ωB97M(2)//PBE0-D3(BJ) gives the gas-phase reaction WF6(AsH3) → WF6 + AsH3 (remark: this method missed its lab check; a ligand is only loosely held) a bond dissociation enthalpy at 298 K of 0.4 kJ/mol.

LAK on r²SCAN geometries gives an O vacancy (charge +1; the missing O was bonded to 3 Ga; nearest metals Ga at 1.9 Å, Ga at 2.1 Å, Ga at 2.3 Å, Ga at 3.3 Å and In at 3.4 Å) in a-In-Ga-O (cation ratio In:Ga = 1:1) (remark: not checked against measurements; a learned potential made the glass; the structure isn't a minimum in HSE06; it may ionize in a larger cell; this form is never the stable one in HSE06) a standard deviation of the whole ESR pattern from In, Ga and H hyperfine splittings of 71.2 mT, a standard deviation of the whole ESR pattern from In, Ga and H hyperfine splittings (without the nucleus that adds most) of 21.5 mT and a participation ratio of the spin (as a share of a cell of about 180 atoms) of 0.045.

optB88-vdW//rev-vdW-DF2 predicts that the reaction MoCp(CO)* → Mo(CO)* + (Cp)* on Mo(111) (remark: this method puts whole depositions too far uphill) has a reaction energy (each species adsorbed separately) of 0.17 eV.

PW6B95-D3(BJ)//ωB97X-D3(BJ) predicts that the gas-phase reaction SiH$_2$I$_2$ + HCOOH → SiHI$_2$OCHO + H$_2$ has a reaction enthalpy at 298 K of -69.9 kJ/mol.

scalar-relativistic MP2 gives an isolated neutral N–Pd atom pair (lowest electronic state found, relative to the separate atoms) (remark: not checked against measurements) an interaction energy (1.6 Å apart) of -1.308 eV.

PBE0-D3(BJ)//ωB97X-D3(BJ) gives the gas-phase dissociative ionization e⁻ + TaCl4(OiPr) → TaCl4 + OiPr⁺ (rearranged) + 2 e⁻ (remark: not checked against measurements) a thermochemical threshold energy at 0 K of 9.75 eV.

ωB97M-V without VV10//ωB97X-D3(BJ) gives gaseous InMeEt (name: ethyl(methyl)indium) a dipole moment of 0.31 D.

HSE06 on r²SCAN geometries predicts that an O atom (bonded to 2 In, 1 Ga and 1 Zn at 1.90 to 2.26 Å) in low-density non-crystalline InGaZnO$_4$ (mass density 5.53 g/cm³) (defect-free, quenched sample 7) (remark: such values missed their lab check; a learned potential made the glass) has a quadrupole coupling C_Q of ¹⁷O of 3.68 MHz.

r²SCAN+rVV10 predicts that a substrate-free cubic CeO$_2$ film (Fm-3m fluorite phase, (111) orientation, 5 cation layers) (with 1 H2O taken up on each face per 51 Å² cell) (remark: not checked against measurements) has a mean bond length in cation layer 1 (counted from the surface, mean of both faces) of 2.348 Å, a mean bond length in cation layer 2 (counted from the surface, mean of both faces) of 2.349 Å and a mean bond length in cation layer 3 (counted from the surface, mean of both faces) of 2.351 Å.

rev-vdW-DF2//r²SCAN+rVV10 predicts that the removal of one surface atom as H2O(g) on SiO$_2$(0001) (α-quartz, 9.7 geminal silanols per nm² as prepared) after adsorption of HF to a coverage of 4.2 per nm² (1.44 nm² cell) (remark: not checked against measurements; a rebuilt layer, which a real surface needn't reach; an upper bound) has a removal energy (at the easiest site found, with any ligands taken from the surface) of 0.57 eV.

DFT-r2SCAN gives an O atom (bonded to 3 In and 1 Ga; 3.76 Å from the defect) at an O vacancy (charge 0; the missing O was bonded to 4 In; nearest metals In at 1.9 Å, In at 2.1 Å, In at 2.3 Å, In at 3.0 Å and Ga at 3.2 Å) in amorphous In-Ga oxide (In:Ga = 3:1) (remark: such values missed their lab check; a learned potential made the glass; it may ionize in a larger cell) a quadrupole coupling C_Q of ¹⁷O of 2.25 MHz and a field-gradient asymmetry η of 0.66.

r²SCAN+rVV10 predicts that ethanol adsorbed on amorphous Si3N4 with 4.3 NH2 and 4.3 NH per nm² (1.16 nm² cell) (remark: one patch of a glass that a learned potential made; the slab has a lower form) has a shortest distance from the molecule's H to the surface's N of 1.91 Å, a shortest distance from the molecule's O to the surface's H of 2.01 Å and a net Bader charge of the adsorbed molecule of -0.04 e.

DFT-HSE06 predicts that N on O's site next to interstitial H in monoclinic ZrO2 [P21/c] (charge +1, spin 1/2, on the O site with 3 Zr at a mean 2.09 Å, about C1 symmetry, nucleus: O with 3 Zr at 2.05 to 2.20 Å, 2.64 Å from the atom with the most spin) (remark: this charge is never the stable one) has an isotropic ¹⁷O hyperfine coupling a of -18.3 MHz, an axial ¹⁷O hyperfine coupling b (A∥ = a + 2b) of -10.7 MHz, a net spin on the atom (in its Voronoi cell) of 0.063 electrons, a net s spin on the atom (in its PAW sphere) of 0.003 electrons and a net p spin on the atom (in its PAW sphere) of 0.055 electrons.

optB88-vdW predicts that WF$_6$ on clean C54-TiSi$_2$(001) (coverage 0.64 per nm², reacted: split into WF4 (on Si and Ti), F (on Si and Ti) and F (on Ti), 2 W-F bonds opened) (remark: not checked against measurements; the thin slab distorts; the surface is metastable, as it has a lower form; other products may be lower) has a reactive adsorption energy from the gas (negative if exothermic) of -5.16 eV.

B2GP-PLYP-D3(BJ)//ωB97X-D3(BJ) gives the gas-phase dissociative electron attachment e⁻ + SiCl3(dmp) → SiCl2(dmp) + Cl⁻ (dmp: 3-dimethylaminopropyl) (remark: not checked against measurements) a thermochemical threshold energy at 0 K of 0.94 eV.

detailed balance with unit sticking on r²SCAN+rVV10//rev-vdW-DF2 gives Co(CH$_2$CHCH$_2$)(CO)$_3$ on Co(0001) (remark: the same calculation in rev-vdW-DF2 missed its lab check on binding energies; its magnetic state may differ from rev-vdW-DF2's) a log10 of the desorption rate constant in s⁻¹ (200 °C) of -10.9, a log10 of the desorption rate constant in s⁻¹ (300 °C) of -5.7 and a log10 of the desorption rate constant in s⁻¹ (400 °C) of -2.1.

PBEsol + defect scattering theory gives an interstitial oxygen atom in intermetallic Al$_3$Ir [P6$_3$/mmc, No. 194] (remark: not checked against measurements; the lattice has imaginary phonons in one or more functionals) a residual resistivity in the dilute limit (averaged over directions) of 17.6 μΩ cm per at.%.

r²SCAN+rVV10 predicts that the reaction Al* + CO(g) → Al(CO)* at a top Al atom (originally bonded to 2 O and 2 F) on amorphous Al$_2$O$_3$ with 7.2 F/nm² (1.11 nm² cell) (remark: not checked against measurements; a state may be metastable; one patch of a glass that a learned potential made; the surface is metastable, as it has a lower form) has a reaction energy of the ligand's uptake of -0.30 eV.

ωB97X-D3(BJ) predicts that gaseous Si(O)H⁻ (singlet, anion of: hydridooxosilicon) has a Si-O distance of 1.563 Å, a Si-H distance of 1.616 Å and a H-Si-O angle of 106 degrees.

harmonic transition-state theory on RPBE//rev-vdW-DF2 gives the reaction SiHN(CH3)2* → SiN(CH3)2* + H* on Co/Si-terminated CoSi(100) a log10 of the forward rate constant in s⁻¹ (200 °C) of 10.2, a log10 of the forward rate constant in s⁻¹ (300 °C) of 10.9 and a log10 of the forward rate constant in s⁻¹ (400 °C) of 11.3.

r²SCAN on HSE06 geometries predicts that C on O's site next to C on O's site in monoclinic HfO2 [P21/c] (charge +1, spin 1/2, on the O site with 3 Hf at a mean 2.08 Å and the O site with 3 Hf at a mean 2.08 Å, about C1 symmetry, nucleus: C with 1 C at 1.30 Å and 3 Hf at 2.29 to 2.62 Å, part of the defect and with the most spin) (remark: in a test radical the isotropic part was over 25% off the all-electron value) has an isotropic ¹³C hyperfine coupling a of 14.4 MHz and an axial ¹³C hyperfine coupling b (A∥ = a + 2b) of 22.6 MHz.

LAK + defect scattering theory predicts that a native aluminum interstitial in intermetallic Cu$_3$Al [Pmmn, No. 59] (with the a axis shorter than b) (remark: not checked against measurements; may not be converged with the cell's size; a host atom left its site as it relaxed; may depend on the cell's size; another form has nearly the same energy) has a residual resistivity in the dilute limit (averaged over directions) of 8.61 μΩ cm per at.%.

HSE06 (relaxed in HSE06) gives interstitial H in amorphous Ga-Zn oxide (Ga:Zn = 1:2) (156-atom sample no. 6, Fermi level at the conduction band minimum, against ½H2) (remark: a learned potential made the glass; not checked against measurements; includes a lasting rearrangement of the glass) a formation energy at the most stable site (charge -1, as a hydroxyl beside two trapped electrons) of 0.00 eV.

r²SCAN-D4/SMD//B3LYP-D4 with 12 explicit outer waters predicts that the reaction [Ti(OH)$_4$(H$_2$O)$_2$] + C$_4$H$_4$O$_4$ ⇌ [TiO(C$_4$H$_2$O$_4$)(H$_2$O)$_3$] + 2 H$_2$O in aqueous solution (ligand, in any protonation state: maleate) (remark: not checked against measurements, and ωB97M-V/SMD's mean absolute error on binding constants is 1.8 log units) has a log10 of the equilibrium constant at 25 °C of 3.9.

transition-state theory on HSE06-D3(BJ)//r²SCAN+rVV10 predicts that the reaction Si-H* + Mo(cht)(CO)3 → Si-Mo(CO)3(cht·H)* (Mo(cht)(CO)3 = tricarbonyl(cycloheptatriene)molybdenum) on H-passivated Si(100)-2×1 with each dimer atom bonded to one H (1.18 nm² cell, gas at 10 Pa) (remark: r2SCAN+rVV10 missed its lab check on sticking probabilities; the product can fall back, so it assumes a further step that takes 1 s) has a log10 of the net rate per site in s⁻¹, ignoring competing reactions (150 °C) of -9.0, a log10 of the net rate per site in s⁻¹, ignoring competing reactions (250 °C) of -10.1, a log10 of the net rate per site in s⁻¹, ignoring competing reactions (350 °C) of -10.8 and a log10 of the net rate per site in s⁻¹, ignoring competing reactions (450 °C) of -11.3.

B2GP-PLYP-D3(BJ)//ωB97X-D3(BJ) predicts that the gas-phase dissociative electron attachment e⁻ + Te(SiH3)Cl → TeCl⁻ + SiH3 (remark: not checked against measurements) has a thermochemical threshold energy at 0 K of 0.25 eV.

rev-vdW-DF2//r²SCAN+rVV10 gives the reaction Mo(NtBu)2(NMe2)2 → Mo(NtBu)2(NMe2)* + NMe2* (Mo(NtBu)2(NMe2)2 = bis(tert-butylimido)bis(dimethylamido)molybdenum) on amorphous WO$_3$, OH coverage 4.1 nm⁻² (native WOx model) (1.46 nm² cell) (remark: r2SCAN+rVV10 missed its lab check on barriers; a lower path may exist; one patch of a glass that a learned potential made) an activation barrier (from the adsorbed state) of 0.31 eV and a transition-state energy (relative to the separated reactants) of -0.87 eV.

r²SCAN+rVV10 predicts that cation-codoped polar orthorhombic ZrO$_2$ containing Al (12.5% of cation sites) and Nb (12.5% of cation sites) (stress-free, one quasi-random Zr24Al4Nb4O64 cell) has an effective coordination number of O of 3.0 and a mean bond length of O of 2.077 Å.

r²SCAN on r²SCAN+rVV10 geometries predicts that a Xe atom (no bond to the surface) of reacted XeF2 (split into Xe (with no bond to the surface), F (on Ru) and HF (with H from the slab, with no bond to the surface)) on ruthenium (0001) bearing a complete H adlayer in the fcc positions (coverage 0.99 per nm²) (remark: other products may be lower) has a Bader charge of Xe (ground state) of 0.01 e, a Bader charge of Xe (with the core hole, counting its charge) of 0.93 e and an adsorbate's gain of Bader electrons with the core hole (which overstates the charge transfer) of 0.14.

DFT-PBEsol predicts that the perovskite phase of LaAlO$_3$ ((111) film at +2% biaxial strain, space group R-3c, pseudocubic axes a ≤ b ≤ c) (remark: not checked against measurements) has a lattice constant a of 3.815 Å, a lattice constant b of 3.815 Å, a lattice constant c of 3.815 Å, a volume per formula unit of 55.51 Å³, a mean bond angle at the anions that join octahedra of 165.8 degrees and a largest deviation of a cell angle from 90° of 1.2 degrees.

ωB97M-V/SMD//B3LYP-D4 gives the second transition state for Ge–Si bond cleavage in Ge(OH)$_2$F-SiH$_3$ (SiGe cluster model) by HF in aqueous solution (3 further explicit waters, etchant at 1 mol/L, associative path; at this point: Ge-Si breaks and H transfer) a Ge-Si Wiberg bond order (bond to the leaving group) of 0.39, an intrinsic atomic orbital charge on the central Ge of 1.60 e and an intrinsic atomic orbital charge on the leaving Si of 0.57 e.

DFT (LDA) gives wurtzite-type GaN ((0001) film at -2% biaxial strain, lowest unconstrained path found for polarization reversal in 48 formula units) (remark: not checked against measurements) a switching barrier of 142.3 meV per formula unit.